| Crystal | Symmetry | Theory | Remark | Result |
|---|---|---|---|---|
| HfZrCTe | P6_3mc | GGA-PBEsol | without LO-TO splitting | highest phonon wavenumber at q = 0 (without LO–TO splitting) 543 cm⁻¹ |
| SbCrF6 | R-3 | PBEsol+U | - | mean atomic volume 14 Å^3/atom |